Computed values

According to SevenNet-l3i5 (machine-learned potential), CdRuF6 (R-3) has a GH of 11.19 GPa, a modulus of elasticity (Hill average) of 27.75 GPa, an elastic stiffness constant C11 of 29.08 GPa, an elastic stiffness constant C12 of 3.92 GPa, an elastic stiffness constant C13 of 16.92 GPa and an elastic stiffness constant C33 of 38.81 GPa.